Computed values

reaction cyclo[C(CF3)CHC(CF3)OSiO]* → SiOC(CF3)(CHC(CF3)(O))* on Ir(211) / rev-vdW-DF2 / breaking Si-O bond distance at the TS 2.30 Å / rigid-slab imaginary frequency at the first-order saddle point, given as a positive number 61 cm⁻¹ / net adsorbate charge at the transition state from Bader analysis 0.29 e / ZPE(TS) − ZPE(reactant state) -0.02 eV
(31-43) twin in hexagonal close-packed titanium / r²SCAN (remark: not checked against measurements; r2SCAN puts another bulk phase lower; may depend on the cell's size; the boundary is a wide layer) / work of separation from the relaxed surface energies of the pristine crystal 3.48 J/m²
monoclinic hafnium(IV) oxide, N–Si complex (N_O–Si_Hf), charge -1, at a 4-fold site of O, C1 symmetry, local vibrational mode: the highest of 2, mainly a stretch of O-Si / HSE06 at r2SCAN's lattice (remark: its lab check passed, but had no case like this) / harmonic wavenumber 882 cm⁻¹
a-Al2O3-coated a-Si3N4, mean line of the regular O atoms inside the amorphous Al2O3 in a stack / r2SCAN ΔSCF on HSE06 geometries (remark: one small model of the interface) / O 1s core-level binding energy referenced to the a-Si3N4 VBM (calibrated against one experimental line) 531.56 eV
CHCHCHC on the Al/Sc-terminated (111) surface of Al3Sc / r2SCAN+rVV10//rev-vdW-DF2 (remark: the same calculation in rev-vdW-DF2 missed its lab check) / formation energy ΔE_f with respect to gaseous CH4 and H2 4.84 eV
amorphous InGaZnO4 with 6.9×10¹⁴ OH/cm², (dimethylamino)trimethylsilane adsorbed, 1.16 nm² periodic slab model / transition-state theory on HSE06-D3(BJ)//r2SCAN+rVV10 (remark: not checked against measurements; one patch of a glass that a learned potential made; the slab has a lower form) / activation energy for molecular desorption from the Arrhenius equation at 250 °C 0.98 eV / common logarithm of k_des in s⁻¹ for the molecularly adsorbed species leaving intact at 150 °C 7.6 / common logarithm of k_des in s⁻¹ for the molecularly adsorbed species leaving intact at 250 °C 9.9 / common logarithm of k_des in s⁻¹ for the molecularly adsorbed species leaving intact at 350 °C 11.4 / common logarithm of k_des in s⁻¹ for the molecularly adsorbed species leaving intact at 450 °C 12.4
Cl loss from SiCl3N(C(CH3)(NCH3))(CH3)* to give SiCl2N(C(CH3)(NCH3))(CH3)* + Cl* on the Co/Si-terminated (100) facet of CoSi / rev-vdW-DF2 (remark: this method missed its lab check; DFT didn't follow the whole path) / TS energy vs. gas-phase reactant -1.07 eV
transition state of the gas-phase reaction Al(CH3CH(CH3)O)(CH3)2 + SiH(NH2)3 → AlH(CH3CH(CH3)O)(CH3) + Si(CH3)(NH2)3, singlet path; second reactant: a molecular model of a hydride on nitride; surface modeled: silicon nitride / ωB97X-D3(BJ) (remark: another of the model's groups binds in the highest saddle, which may lie too low) / imaginary frequency ν‡ (absolute value) 117 cm⁻¹ / d(Al–Si) of the additional bond between the reactants 2.55 Å / Mayer bond order for the additional inter-reactant Al-Si bond 0.26 / d(Al–N) of the additional bond between the reactants 1.94 Å / Mayer bond order for the additional inter-reactant Al-N bond 0.72 / overall charge on the first reactant's atoms by Hirshfeld (stockholder) partitioning 0.03 e
Li2AuSn (space group F-43m), r2SCAN structure / r2SCAN with spin–orbit coupling / ρ₀λ figure of merit in the constant-mean-free-path approximation 12.4 ×10⁻¹⁶ Ω m²
gas-phase reaction Si(OtBu)4 + H2S → Si(OtBu)3(SH) + tBuOH / r2SCAN-D4//PBE0-D3(BJ) (remark: not checked against measurements) / enthalpy of reaction at 298 K 63.0 kJ/mol
zinc-blende InP (space group F-43m), interstitial Mg, charge +2, no free-carrier scattering, 1e20 defects/cm³ / r2SCAN + T-matrix and Boltzmann transport (remark: this method missed its lab check on dopants that give free carriers; the defect's scattering is probably a little low) / mode-averaged phonon-defect scattering rate at ν = 0.5 THz 0.017 ns⁻¹ / mode-averaged phonon-defect scattering rate at ν = 1 THz 0.61 ns⁻¹ / mode-averaged phonon-defect scattering rate at ν = 1.5 THz 12 ns⁻¹ / mode-averaged phonon-defect scattering rate at ν = 2 THz 59 ns⁻¹ / mode-averaged phonon-defect scattering rate at ν = 3 THz 81 ns⁻¹
dissociative electron attachment to gas-phase SO(OH) producing SO⁻ and OH / PBE0-D3(BJ)//ωB97X-D3(BJ) (remark: not checked against measurements) / 0 K thermochemical limit for the reaction 1.81 eV
rutile TiO2 with 1 Si for Ti in 8 formula units, (110) film at +2% biaxial strain, space group P1 / DFT-LDA (remark: not checked against measurements; for one orientation of the dopants) / strain energy with respect to the stress-free structure 41.9 meV per formula unit / average in-plane stress σ_avg (> 0 for tension) 9.8 GPa
germanium, substitutional Nb, spin-polarized, total moment 1 μB at charge state 0 and 2 μB at charge state -1 / r²SCAN (remark: one charge would lose its carrier to a band; such values missed their lab check) / structural relaxation energy of the q = 0 state from the atomic positions of the q = -1 state 0.03 eV / mean number of phonons emitted (Huang–Rhys factor) on relaxing in charge state 0 from the charge -1 geometry 1.8 / ħω_eff, charge state q = 0, along the 0/-1 configuration coordinate 15 meV / structural relaxation energy of the q = -1 state from the atomic positions of the q = 0 state 0.03 eV / mean number of phonons emitted (Huang–Rhys factor) on relaxing in charge state -1 from the charge 0 geometry 1.8 / ħω_eff, charge state q = -1, along the 0/-1 configuration coordinate 16 meV
the gas-phase dissociative electron attachment e⁻ + Rh(acac)(C2H4) → Rh(C2H4)⁻ + acac, acac: acetylacetonato / r2SCAN-D4//ωB97X-D3(BJ) (remark: not checked against measurements) / 0 K thermochemical limit for the reaction 2.97 eV
bare α-Al2O3(0001), etch step *Al + *OH + HCl(g) → *Al-Cl + H2O(g) (HCl turning OH into H2O; once the site has reacted with 1 HCl), 1.37 nm² cell / r2SCAN+rVV10 / Al-Cl separation at the saddle point (bond formed in the reaction) 2.40 Å / O-H separation at the saddle point (bond formed in the reaction) 1.64 Å / Cl-H separation at the saddle point (bond broken in the reaction) 1.38 Å / length of the shortest of 3 scissile O-Al bonds in the transition-state geometry 1.88 Å / length of the longest of 3 scissile O-Al bonds in the transition-state geometry 2.59 Å / lower bound on the magnitude of the transition-state imaginary frequency 129 cm⁻¹
CoAl (space group Pm-3m), free-standing 0.45 nm diameter [100] nanowire, 4 atoms per repeat, as Al2Co2 / GGA-PBEsol / Fermi-level DOS per atom 0.818 states/(eV atom)
carborundum (space group P63mc), O on C's site at the Si core of the basal 90° Shockley partial, 4H polytype, Burgers vector 1/3⟨1-100⟩, line along ⟨11-20⟩, glide plane (0001), core structure: glide set, with the double-period reconstruction, one defect per 12.3 Å of line / r²SCAN (remark: this method missed its lab check in Si) / dislocation binding energy for a Fermi level 0.48 eV above the valence band maximum, positive if attractive 0.85 eV / dislocation binding energy for a Fermi level 2.4 eV above the valence band maximum, positive if attractive 2.20 eV
V_O in amorphous In-Ga-Zn-O (In:Ga:Zn = 3:1:2 at. ratio) / DD-PBE0 (remark: a learned potential made the glass; not checked against measurements; leaves out sites that trap nothing; some of its traps are shallow in r2SCAN, and may ionise in a larger cell) / standard deviation of the (+2/0) charge transition level over sites 0.30 eV / σ of ε(+2/0) over sites, after any downhill hop at each charge 0.32 eV / standard deviation over sites of the +2/0 transition level, both charges at one site 0.35 eV
threefold-coordinated Si atom bonded to two N and one O, close to the Si2N2O/Si(001) interface, 3.4 Å into the amorphous Si2N2O from interface 2, total charge 0, reaction: Si-H + H2O → Si-OH + H2 / HISS (remark: one path at one site in one model; not checked against measurements) / forward barrier height 2.06 eV / activation energy of the reverse reaction 2.55 eV / reaction energy -0.49 eV
Sn8Ba3Li4 (space group C2/m), r2SCAN-relaxed structure, b < c < a / HSE / average carrier speed at the Fermi level 4.87 ×10⁵ m/s
Al-substituted m-phase Hf0.5Zr0.5O2 (P21/c) with an Al cation fraction of 6.25% and a compensating O-vacancy fraction of 1.56%, ε_xx = ε_yy = 0% referred to the polar phase's (001) plane, this phase's own lowest-energy orientation, one SQS realization, Hf15Zr15Al2O63 / r²SCAN (remark: not checked against measurements) / one third of the trace of the static dielectric tensor at fixed strain 18.5 / static ε^S_33 in the film frame, long axis along the normal and twofold axis in the plane 15.8 / ε_∞ (mean) 4.61 / minimum principal value of the static relative permittivity tensor at fixed strain 15.4 / middle eigenvalue of the static dielectric tensor at fixed strain 19.5 / highest principal static k value at fixed strain 20.5
gallium monoarsenide, Mn on the Ga site, spin-polarized, total moment 4 μB at charge state 0 and 5 μB at charge state -1 / r²SCAN (remark: depends on the cell's size; such values missed their lab check) / structural relaxation energy of the q = 0 state from the atomic positions of the q = -1 state 0.04 eV / mean number of phonons emitted (Huang–Rhys factor) on relaxing in charge state 0 from the charge -1 geometry 2.4 / ħω_eff, charge state q = 0, along the 0/-1 configuration coordinate 14 meV / structural relaxation energy of the q = -1 state from the atomic positions of the q = 0 state 0.05 eV / mean number of phonons emitted (Huang–Rhys factor) on relaxing in charge state -1 from the charge 0 geometry 2.6 / ħω_eff, charge state q = -1, along the 0/-1 configuration coordinate 15 meV
gas-phase reaction Hf(NMe2)3(hfac) → Hf(NMe2)3 + hfac, hfac: hexafluoroacetylacetonato / a collision-limit estimate on r2SCAN-D4//PBE0-D3(BJ) (remark: not checked against measurements) / log10 of the upper limit to the high-pressure-limit rate constant (s⁻¹) at 200 °C -37.9 / log10 of the upper limit to the high-pressure-limit rate constant (s⁻¹) at 300 °C -27.5 / log10 of the upper limit to the high-pressure-limit rate constant (s⁻¹) at 400 °C -20.2